DFT results

Formula & Functional & Remark & Result \\
\hline
monolayer ZrS2 on Mo(111) & r2SCAN+rVV10 with HSE06 band edges & the sheet didn't stay whole; this method failed a lab check: a barrier's change between two contacts, against spectra & n-type SBH 0.535 eV; p-type SBH 1.45 eV \\
Pm-3m Sr3SnO(100)/Pnna GeAsSe(001) interface & r2SCAN+rVV10 with HSE06 band edges & this method failed a lab check: a barrier's change between two metals on one substrate & n-type SBH 1.11 eV; p-type SBH 1.17 eV \\
P4/mmm TiAlN2(001) [rock salt (100)]/Fm-3m Mg2Si(111) interface & r2SCAN+rVV10 with HSE06 band edges & this method failed a lab check: a barrier's change between two metals on one substrate & n-type SBH -0.124 eV; p-type SBH 0.662 eV \\
C2/c Cu6Sn5(110) on Fm-3m KH(100) & r2SCAN+rVV10 with HSE06 band edges & this method failed a lab check: a barrier's change between two metals on one substrate & n-type SBH 1.34 eV; p-type SBH 3.17 eV \\
Fm-3m Co(100)/Fd-3m MgSc2S4(100) interface & r2SCAN+rVV10 with HSE06 band edges & this method failed a lab check: a barrier's change between two metals on one substrate & n-type SBH 0.531 eV; p-type SBH 2.08 eV \\
Fm-3m PrH2(111)/P-4m2 InGaAs2(112) [zincblende (110)] interface & r2SCAN+rVV10 with HSE06 band edges & this method failed a lab check: a barrier's change between two metals on one substrate; 4f levels left out & n-type SBH -0.0913 eV; p-type SBH 0.650 eV \\
C2 Ni5Ge3(100) on Pm-3m CsBr(110) & r2SCAN+rVV10 with HSE06 band edges & this method failed a lab check: a barrier's change between two metals on one substrate & n-type SBH 2.53 eV; p-type SBH 3.04 eV \\
Fm-3m LaSe(100)/P4/nmm CaHI(001) interface & r2SCAN+rVV10 with HSE06 band edges & this method failed a lab check: a barrier's change between two metals on one substrate & n-type SBH 0.130 eV; p-type SBH 3.78 eV \\
P-6m2 LiPd(10-10)/Pm-3m LaAlO3(110) interface, lattice match 2 & r2SCAN+rVV10 with HSE06 band edges & this method failed a lab check: a barrier's change between two metals on one substrate & n-type SBH 1.30 eV; p-type SBH 3.57 eV \\
Fm-3m YSb(100)/Pnma YF3(010) interface & r2SCAN+rVV10 with HSE06 band edges & this method failed a lab check: a barrier's change between two metals on one substrate & n-type SBH 2.92 eV; p-type SBH 7.40 eV \\
Fm-3m Al(110)/Pnma GeSe(001) interface, lattice match 3 & r2SCAN+rVV10 with HSE06 band edges & this method failed a lab check: a barrier's change between two metals on one substrate & n-type SBH 0.877 eV; p-type SBH 0.455 eV \\
Fm-3m Ir2P(110)/P21/c Ca3WO6(010) interface & r2SCAN+rVV10 with HSE06 band edges & this method failed a lab check: a barrier's change between two metals on one substrate & n-type SBH 1.31 eV; p-type SBH 3.31 eV \\
amorphous Hf0.9Si0.1O2 on 4H-SiC & r2SCAN with hybrid band edges & a learned potential made the glass; this method failed a lab check: barrier for electrons & conduction band lineup (Hf0.9Si0.1O2 measured from 4H-SiC) 1.10 eV \\
Mo(110)/YAlO3(100) interface & r2SCAN+rVV10 with HSE06 band edges & - & n-type SBH 2.99 eV \\
Cmcm HfGe2(010)/F-43m SiC(110) interface & r2SCAN+rVV10 with HSE06 band edges & this method failed a lab check: a barrier's change between two metals on one substrate & n-type SBH 0.460 eV; p-type SBH 1.76 eV \\
ML MoSSe (Se side down) on a TiN(100) electrode & r2SCAN+rVV10 with HSE06 band edges & this method failed a lab check: a barrier's change between two contacts, against spectra & n-type SBH 0.267 eV; p-type SBH 1.68 eV \\